First-principles data

[DFT-PBEsol] AlN7Sc5Y (space group R3m), -3% axial strain along [1-100] at fixed cross-section: computed E_g = 0.00 eV
[DFT-r2SCAN] AlGaS3 (space group Cc): Θ_D (elastic) = 350.9 K
[DFT-PBEsol] CdMg3STe4Zn (space group Cm): effective mass of electrons = 0.15 m₀
[rev-vdW-DF2] AuIn2SbTe2 (space group I-4m2) (remark: without LO-TO splitting): highest Γ-point phonon frequency = 169 cm^-1
[optB88-vdW] HfInTi2 (space group P4/mmm): computed E_g = 0.00 eV
[DFT-PBEsol] Mn4Al3Si (space group P4/mmm), +2.25% biaxial strain in the (001) plane, other dimensions held: mean NN distance = 2.512 angstrom, shortest Si–X distance (X in the first shell) = 2.412 angstrom, maximum first-shell Si–neighbour separation r_max = 2.412 angstrom
[TM] P5Ta3 (space group Cmcm): computed E_g = 0.00 eV
[DFT-HSE06] AgC2K (space group P4_2/mmc): computed smallest valence-to-conduction band gap at the same k-point = 3.819 eV
[MS-B86bl] PdTi2 (space group P4/nmm): computed E_g = 0.00 eV
[DFT-HSE06] KSSeTl (space group Ima2): computed E_g = 2.11 eV
[PET-OMAD-S (machine-learned potential)] AsIn4N2P (space group P-42m): volume per atom = 20.6 Å³/atom
[PET-OMAD-S (machine-learned potential)] In2N4ScY (space group Pm): min. optical phonon freq. at Γ (imag. as negative) = 85.18 cm^-1